Simulation summary

compound  space group  theory  result
IrAuIn3  #3  DFT (r2SCAN)  states at the Fermi level per eV per atom of its element (Ir 5d) 0.34; states at the Fermi level per eV per atom of its element (Au 5d) 0.060; states at the Fermi level per eV per atom of its element (In 5s) 0.064; states at the Fermi level per eV per atom of its element (In 5p) 0.29
CrB-type ThIr  -  DFT (r2SCAN)  states at the Fermi level per eV per atom of its element (Th 6d) 0.59; states at the Fermi level per eV per atom of its element (Th 5f) 0.16; states at the Fermi level per eV per atom of its element (Ir 5d) 0.17
LaFe6Si6  P6/mmm  DFT (r2SCAN)  states at the Fermi level per eV per atom of its element (La 5d) 0.52; states at the Fermi level per eV per atom of its element (La 4f) 0.049; states at the Fermi level per eV per atom of its element (Fe 3d) 0.49; states at the Fermi level per eV per atom of its element (Si 3p) 0.14
Mg5PdIn2  I4/mmm  DFT (r2SCAN)  states at the Fermi level per eV per atom of its element (Pd 4d) 0.13; states at the Fermi level per eV per atom of its element (In 5s) 0.098; states at the Fermi level per eV per atom of its element (In 5p) 0.36
MgAg3Ga6  #36  DFT (r2SCAN)  states at the Fermi level per eV per atom of its element (Ag 4d) 0.060; states at the Fermi level per eV per atom of its element (Ga 4s) 0.092; states at the Fermi level per eV per atom of its element (Ga 4p) 0.34
Ca2Pd5Sb2  P4/mmm  DFT (r2SCAN)  states at the Fermi level per eV per atom of its element (Ca 3d) 0.19; states at the Fermi level per eV per atom of its element (Pd 4d) 0.22; states at the Fermi level per eV per atom of its element (Sb 5s) 0.042; states at the Fermi level per eV per atom of its element (Sb 5p) 0.43
In4CrCl7  #12  r2SCAN+U+rVV10  states at the Fermi level per eV per atom of its element (In 5s) 0.41; states at the Fermi level per eV per atom of its element (In 5p) 0.023; states at the Fermi level per eV per atom of its element (Cr 3d) 0.25; states at the Fermi level per eV per atom of its element (Cl 3p) 0.13
BiMn6O8(PO4)  #216  r2SCAN+U  states at the Fermi level per eV per atom of its element (Bi 6s) 0.022; states at the Fermi level per eV per atom of its element (Bi 6p) 0.038; states at the Fermi level per eV per atom of its element (Mn 3d) 0.39; states at the Fermi level per eV per atom of its element (P 3p) 0.003; states at the Fermi level per eV per atom of its element (O 2p) 0.17
ScSbSe  #129  DFT (r2SCAN)  states at the Fermi level per eV per atom of its element (Sc 3d) 0.80; states at the Fermi level per eV per atom of its element (Sb 5s) 0.033; states at the Fermi level per eV per atom of its element (Sb 5p) 0.26; states at the Fermi level per eV per atom of its element (Se 4p) 0.059
LaAl2  P6/mmm  DFT (r2SCAN)  states at the Fermi level per eV per atom of its element (La 5d) 0.95; states at the Fermi level per eV per atom of its element (La 4f) 0.053; states at the Fermi level per eV per atom of its element (Al 3p) 0.25
AgAu5Zn3  #193  DFT (r2SCAN)  states at the Fermi level per eV per atom of its element (Ag 4d) 0.040; states at the Fermi level per eV per atom of its element (Au 5d) 0.067; states at the Fermi level per eV per atom of its element (Zn 3d) 0.005
Pd15AuBi4  P4/mmm  DFT (r2SCAN)  states at the Fermi level per eV per atom of its element (Pd 4d) 0.23; states at the Fermi level per eV per atom of its element (Au 5d) 0.099; states at the Fermi level per eV per atom of its element (Bi 6s) 0.030; states at the Fermi level per eV per atom of its element (Bi 6p) 0.39